Crystal & Space group & Functional & Remark & Result \\
\hline
RbZnVCl6 & C2 & HSE06 & - & maximum absolute local magnetic moment on V (atomic-sphere integration) 1.75 μB \\
ZnPt$_{5}$Ge & P4/mmm, No. 123 & r²SCAN & - & ħω_p 5.28 eV; Fermi-surface rms average of v$_{F}$ 5.31 ×10⁵ m/s; figure of merit ρ$_{0λ}$ 10.5 ×10⁻¹⁶ Ω m²; minimum plasma frequency 4.79 eV; maximum plasma energy ħω_p 5.50 eV; ρλ along the most favorable axis 9.95 ×10⁻¹⁶ Ω m² \\
Pd$_{17}$Ca$_{2}$ & R$\bar{3}$m, No. 166 & r²SCAN & - & electronic DOS at the Fermi energy 1.14 per eV per atom \\
Er$_{2}$EuS$_{4}$ & Pnma, No. 62 & HSE06 & 4f levels left out & calculated minimum direct energy gap 1.65 eV \\
InScTe$_{3}$ & Cmc2$_{1}$, No. 36 & r²SCAN+rVV10 & - & m$_{e}$* 0.52 m_e \\
Al$_{6}$Hf$_{2}$Si & C2/m, No. 12 & r²SCAN & - & interband ε$_{2}$ at 0.5 eV 77; interband ε$_{2}$ at 0.75 eV 57; interband ε$_{2}$ at 1 eV 52; interband ε$_{2}$ at 1.25 eV 50; interband ε$_{2}$ at 1.5 eV 40; interband ε$_{2}$ at 2 eV 29 \\
ZrY$_{3}$Na$_{3}$S$_{8}$ & R$\bar{3}$m, No. 166 & r²SCAN & - & m$_{h}$* (ab plane) 0.79 m_e; hole effective mass along c 2.8 m_e \\
AlCsTe$_{2}$ & C2/c, No. 15 & r²SCAN+rVV10 & - & energy above hull (E$_{hull}$) 0.0 meV atom⁻¹; cohesive energy (E$_{coh}$) 3.38 eV per atom; density 4.31 g/cm³; heat of formation with spin-orbit effects included -0.993 eV per atom \\
CaYCo$_{4}$Ge$_{4}$ & No. 123 & r²SCAN & - & interband ε$_{2}$ at 3 eV 12; interband ε$_{2}$ at 5 eV 7.4 \\
Ca$_{2}$BaGeBr$_{8}$ & P2/m, No. 10 & r²SCAN+rVV10 shifted to the HSE06 gap & - & refractive index at 589 nm for light polarized nearly perpendicular to the ab plane 1.98; principal refractive index at 589 nm (6° from a) 1.99; refractive index along the b axis at 589 nm 1.99 \\
Ca2MnSbO6 & P-1 & r²SCAN+U & - & magnetic moment 0.00 μ_B/atom \\
InRhCoZr & F$\bar{4}$3m, No. 216 & r²SCAN & - & interband ε$_{2}$ at 0.5 eV 41; interband ε$_{2}$ at 0.75 eV 19; interband ε$_{2}$ at 1 eV 18; interband ε$_{2}$ at 1.25 eV 19; interband ε$_{2}$ at 1.5 eV 17; interband ε$_{2}$ at 2 eV 17 \\